Relaxed structures from a DFT study of the etch step *GaBr + Br2(g) → *GaBr-Br + Br (on 1 As), where Br is shared with Ga (Br2 splitting its Br-Br bond; once the site has reacted with 1 Br2) on bare GaAs(110)

They can include metastable forms, forms that only their symmetry keeps from distorting, and reference structures, such as a clean host or a free molecule. Many lattices were held, and may come from another functional. Learned potentials proposed many of the starting structures, and made any amorphous part.

A slab (30 As, 4 Br and 30 Ga atoms), relaxed in r2SCAN+rVV10 with the first 24 atoms held:
64
Lattice="11.9803 0 0 0 11.2952 0 0 0 25" pbc="T T F"
As 1.997 1.584 6
As 5.99 1.583 6.001
As 9.984 1.584 6
As 1.997 7.231 6
As 5.99 7.231 6
As 9.984 7.231 6
Ga 0 0.397 6.671
Ga 3.993 0.396 6.671
Ga 7.987 0.396 6.671
Ga 0 6.044 6.671
Ga 3.993 6.044 6.671
Ga 7.987 6.044 6.671
Ga 1.996 2.787 8.159
Ga 5.99 2.787 8.159
Ga 9.984 2.787 8.159
As 0 4.211 8.239
As 3.993 4.21 8.239
As 7.987 4.21 8.239
Ga 1.997 8.434 8.158
Ga 5.99 8.434 8.159
Ga 9.984 8.434 8.158
As 0 9.858 8.238
As 3.993 9.858 8.238
As 7.987 9.858 8.238
As 2.02 1.38 10.201
As 5.968 1.379 10.201
As 9.985 1.415 10.239
Ga 0.005 5.678 10.214
Ga 3.986 5.693 10.205
Ga 7.969 5.676 10.214
As 9.978 7.084 10.221
Ga -0.001 11.28 10.246
Ga 7.991 11.281 10.245
As 2.002 7.125 10.262
As 5.973 7.122 10.26
Ga 3.992 11.175 10.343
Ga 2.006 2.898 12.107
Ga 5.982 2.896 12.108
As 8.004 4.242 12.188
As 11.961 4.241 12.187
As 3.994 4.282 12.201
As 0.045 9.744 12.192
As 7.935 9.745 12.191
Ga 9.981 2.791 12.279
Ga 9.978 8.349 12.344
Ga 2.177 8.458 12.387
Ga 5.806 8.454 12.384
As 3.992 10.113 12.527
Ga 8.17 0.191 13.769
Ga 11.783 0.192 13.766
Ga 0.05 5.987 13.87
Ga 7.937 5.985 13.874
Ga 3.991 5.848 14.079
As 1.844 1.595 14.237
As 6.127 1.593 14.239
As 9.978 1.568 14.511
As 2.019 7.213 14.508
As 5.966 7.211 14.506
As 9.983 7.151 14.505
Ga 3.981 1.767 15.51
Br 0.695 3.197 15.62
Br 7.278 3.197 15.622
Br 3.99 4.155 16.106
Br 3.977 0.567 17.452

A slab (30 As, 4 Br and 30 Ga atoms), relaxed in r2SCAN+rVV10 with the first 24 atoms held:
64
Lattice="11.9803 0 0 0 11.2952 0 0 0 25" pbc="T T F"
As 1.997 1.584 6
As 5.99 1.583 6.001
As 9.984 1.584 6
As 1.997 7.231 6
As 5.99 7.231 6
As 9.984 7.231 6
Ga 0 0.397 6.671
Ga 3.993 0.396 6.671
Ga 7.987 0.396 6.671
Ga 0 6.044 6.671
Ga 3.993 6.044 6.671
Ga 7.987 6.044 6.671
Ga 1.996 2.787 8.159
Ga 5.99 2.787 8.159
Ga 9.984 2.787 8.159
As 0 4.211 8.239
As 3.993 4.21 8.239
As 7.987 4.21 8.239
Ga 1.997 8.434 8.158
Ga 5.99 8.434 8.159
Ga 9.984 8.434 8.158
As 0 9.858 8.238
As 3.993 9.858 8.238
As 7.987 9.858 8.238
Ga 7.999 0.015 10.218
Ga 11.969 0.014 10.219
As 2.003 1.433 10.221
As 5.981 1.43 10.221
As 9.984 1.453 10.242
As 9.98 7.035 10.2
As 1.996 7.071 10.226
As 5.984 7.07 10.226
Ga 0.003 5.627 10.252
Ga 3.989 5.632 10.291
Ga 7.976 5.626 10.251
Ga 3.99 11.284 10.259
As 7.996 9.784 12.131
As 11.963 9.781 12.131
Ga 2.05 2.922 12.182
Ga 5.924 2.918 12.183
As 3.99 9.859 12.247
Ga 9.979 2.797 12.321
As 7.982 4.23 12.286
As 11.973 4.234 12.288
Ga 9.976 8.348 12.268
Ga 2.016 8.38 12.322
Ga 5.965 8.379 12.322
As 3.988 4.37 12.41
Ga 8.202 0.227 13.731
Ga 11.758 0.221 13.733
Ga 0.027 6.091 13.868
Ga 7.946 6.088 13.868
As 1.947 1.288 14.044
As 6.03 1.288 14.05
Ga 3.986 11.182 14.31
Ga 3.984 5.995 14.395
As 9.981 1.584 14.547
As 9.976 7.256 14.473
As 1.946 7.356 14.506
As 6.026 7.352 14.504
Br 1.524 2.6 15.928
Br 6.455 2.601 15.932
Br 3.99 10.164 16.361
Br 3.991 5.085 16.563

A slab (30 As, 4 Br and 30 Ga atoms), relaxed in r2SCAN+rVV10 with the first 24 atoms held:
64
Lattice="11.9803 0 0 0 11.2952 0 0 0 25" pbc="T T F"
As 1.997 1.584 6
As 5.99 1.583 6.001
As 9.984 1.584 6
As 1.997 7.231 6
As 5.99 7.231 6
As 9.984 7.231 6
Ga 0 0.397 6.671
Ga 3.993 0.396 6.671
Ga 7.987 0.396 6.671
Ga 0 6.044 6.671
Ga 3.993 6.044 6.671
Ga 7.987 6.044 6.671
Ga 1.996 2.787 8.159
Ga 5.99 2.787 8.159
Ga 9.984 2.787 8.159
As 0 4.211 8.239
As 3.993 4.21 8.239
As 7.987 4.21 8.239
Ga 1.997 8.434 8.158
Ga 5.99 8.434 8.159
Ga 9.984 8.434 8.158
As 0 9.858 8.238
As 3.993 9.858 8.238
As 7.987 9.858 8.238
As 1.996 1.424 10.23
As 5.984 1.395 10.187
As 9.988 1.401 10.217
Ga 0.001 5.642 10.243
Ga 3.984 5.666 10.234
Ga 7.989 5.669 10.227
As 1.988 7.099 10.247
As 9.995 7.092 10.24
Ga 7.993 11.275 10.237
As 5.988 7.105 10.255
Ga 0.014 11.267 10.259
Ga 3.972 11.27 10.26
Ga 5.975 2.865 12.133
Ga 9.964 2.804 12.222
As 0.011 4.183 12.23
As 3.965 4.224 12.223
As 7.985 4.225 12.215
As 8.003 9.85 12.224
Ga 2.007 2.739 12.318
Ga 2.021 8.437 12.344
Ga 10.005 8.419 12.338
As 0.012 9.874 12.289
As 3.996 9.908 12.283
Ga 5.964 8.441 12.367
Ga 0.051 0.444 13.85
Ga 4 6.041 13.823
Ga 7.97 6.034 13.819
Ga 11.975 6.025 13.793
Ga 8.16 0.29 13.888
As 5.958 1.351 14.055
Ga 3.784 0.049 14.274
As 1.998 1.667 14.52
As 10.06 1.715 14.504
As 1.985 7.208 14.487
As 5.993 7.228 14.51
As 9.984 7.204 14.488
Br 6.137 2.937 15.794
Br 8.975 10.773 16.137
Br 4.075 10.097 16.213
Br 8.01 9.01 17.535

A slab (30 As, 4 Br and 30 Ga atoms), relaxed in r2SCAN+rVV10 with the first 24 atoms held:
64
Lattice="11.9803 0 0 0 11.2952 0 0 0 25" pbc="T T F"
As 1.997 1.584 6
As 5.99 1.583 6.001
As 9.984 1.584 6
As 1.997 7.231 6
As 5.99 7.231 6
As 9.984 7.231 6
Ga 0 0.397 6.671
Ga 3.993 0.396 6.671
Ga 7.987 0.396 6.671
Ga 0 6.044 6.671
Ga 3.993 6.044 6.671
Ga 7.987 6.044 6.671
Ga 1.996 2.787 8.159
Ga 5.99 2.787 8.159
Ga 9.984 2.787 8.159
As 0 4.211 8.239
As 3.993 4.21 8.239
As 7.987 4.21 8.239
Ga 1.997 8.434 8.158
Ga 5.99 8.434 8.159
Ga 9.984 8.434 8.158
As 0 9.858 8.238
As 3.993 9.858 8.238
As 7.987 9.858 8.238
As 1.99 1.411 10.231
As 5.982 1.391 10.181
As 9.992 1.422 10.227
Ga 0.008 5.641 10.244
Ga 3.977 5.655 10.242
Ga 7.991 5.68 10.219
As 1.991 7.099 10.248
As 10.001 7.093 10.235
Ga 8.004 11.286 10.236
As 5.983 7.102 10.255
Ga -0.001 11.267 10.252
Ga 3.974 11.264 10.264
Ga 5.986 2.882 12.108
As 3.952 4.204 12.246
As 7.996 4.231 12.186
As 11.973 4.2 12.24
As 8 9.843 12.233
Ga 1.962 2.74 12.301
Ga 9.967 2.79 12.278
Ga 10.015 8.423 12.329
As 0.022 9.877 12.263
As 3.996 9.903 12.288
Ga 2.021 8.432 12.35
Ga 5.959 8.434 12.368
Ga 8.22 0.35 13.809
Ga 3.991 6.033 13.838
Ga 7.972 6.022 13.797
Ga 11.978 6.046 13.812
Ga 11.974 0.354 13.924
As 6 1.362 14.027
Ga 3.85 0.054 14.277
As 10.036 1.702 14.496
As 1.992 7.222 14.508
As 5.998 7.209 14.501
As 9.969 7.215 14.48
As 2.034 1.655 14.555
Br 6.141 2.969 15.751
Br 4.351 10.132 16.201
Br 0.742 10.866 16.203
Br 11.612 9.156 17.561

A slab (30 As, 4 Br and 30 Ga atoms), relaxed in r2SCAN+rVV10 with the first 24 atoms held:
64
Lattice="11.9803 0 0 0 11.2952 0 0 0 25" pbc="T T F"
As 1.997 1.584 6
As 5.99 1.583 6.001
As 9.984 1.584 6
As 1.997 7.231 6
As 5.99 7.231 6
As 9.984 7.231 6
Ga 0 0.397 6.671
Ga 3.993 0.396 6.671
Ga 7.987 0.396 6.671
Ga 0 6.044 6.671
Ga 3.993 6.044 6.671
Ga 7.987 6.044 6.671
Ga 1.996 2.787 8.159
Ga 5.99 2.787 8.159
Ga 9.984 2.787 8.159
As 0 4.211 8.239
As 3.993 4.21 8.239
As 7.987 4.21 8.239
Ga 1.997 8.434 8.158
Ga 5.99 8.434 8.159
Ga 9.984 8.434 8.158
As 0 9.858 8.238
As 3.993 9.858 8.238
As 7.987 9.858 8.238
As 1.987 1.416 10.233
As 5.983 1.377 10.176
As 9.995 1.412 10.222
Ga 0.006 5.642 10.242
Ga 3.976 5.671 10.23
Ga 7.994 5.69 10.211
As 1.985 7.108 10.249
As 10.002 7.098 10.238
Ga 8.008 11.279 10.237
As 5.983 7.108 10.25
Ga 0.006 11.255 10.274
Ga 3.962 11.263 10.265
Ga 5.984 2.908 12.063
As 0.006 4.175 12.215
As 3.948 4.205 12.201
As 8.003 4.231 12.171
As 8.002 9.841 12.244
Ga 1.988 2.712 12.332
Ga 9.974 2.781 12.264
Ga 10.025 8.42 12.34
As 0.001 9.901 12.318
As 3.982 9.883 12.3
Ga 1.978 8.432 12.361
Ga 5.964 8.433 12.363
Ga 8.224 0.36 13.807
Ga 3.994 6 13.808
Ga 7.965 6.006 13.794
Ga 11.966 5.993 13.798
As 6.002 1.393 13.994
Ga 11.952 0.296 14.114
Ga 3.827 0.162 14.177
As 1.964 1.654 14.537
As 10.005 1.736 14.497
As 1.986 7.159 14.481
As 5.986 7.195 14.488
As 9.967 7.176 14.478
Br 6.099 2.993 15.73
Br 11.498 10.217 16.276
Br 4.549 10.315 16.296
Br 1.987 10.121 16.675

A slab (30 As, 4 Br and 30 Ga atoms), relaxed in r2SCAN+rVV10 with the first 24 atoms held:
64
Lattice="11.9803 0 0 0 11.2952 0 0 0 25" pbc="T T F"
As 1.997 1.584 6
As 5.99 1.583 6.001
As 9.984 1.584 6
As 1.997 7.231 6
As 5.99 7.231 6
As 9.984 7.231 6
Ga 0 0.397 6.671
Ga 3.993 0.396 6.671
Ga 7.987 0.396 6.671
Ga 0 6.044 6.671
Ga 3.993 6.044 6.671
Ga 7.987 6.044 6.671
Ga 1.996 2.787 8.159
Ga 5.99 2.787 8.159
Ga 9.984 2.787 8.159
As 0 4.211 8.239
As 3.993 4.21 8.239
As 7.987 4.21 8.239
Ga 1.997 8.434 8.158
Ga 5.99 8.434 8.159
Ga 9.984 8.434 8.158
As 0 9.858 8.238
As 3.993 9.858 8.238
As 7.987 9.858 8.238
Ga 8.001 0.013 10.219
Ga 11.968 0.012 10.22
As 2.004 1.427 10.217
As 5.98 1.425 10.215
As 9.984 1.451 10.241
Ga 7.981 5.629 10.248
As 9.982 7.042 10.204
As 1.997 7.074 10.23
As 5.985 7.072 10.228
Ga 0.004 5.629 10.25
Ga 3.988 5.63 10.298
Ga 3.991 11.28 10.259
As 8.002 9.793 12.141
As 11.966 9.791 12.141
Ga 2.053 2.907 12.18
Ga 5.923 2.908 12.174
Ga 9.978 2.792 12.322
As 7.981 4.223 12.275
As 11.976 4.223 12.278
Ga 2.017 8.386 12.326
Ga 5.975 8.382 12.324
Ga 9.982 8.352 12.277
As 3.996 9.86 12.251
As 3.988 4.362 12.418
Ga 8.201 0.229 13.753
Ga 11.759 0.226 13.752
Ga 0.029 6.083 13.847
Ga 7.95 6.078 13.85
As 1.952 1.287 14.052
As 6.029 1.291 14.05
Ga 3.992 11.178 14.315
Ga 3.989 6.002 14.403
As 9.979 7.242 14.469
As 1.942 7.349 14.502
As 6.039 7.348 14.501
As 9.982 1.592 14.558
Br 1.577 2.659 15.902
Br 6.421 2.666 15.896
Br 3.983 10.152 16.363
Br 3.999 5.151 16.599
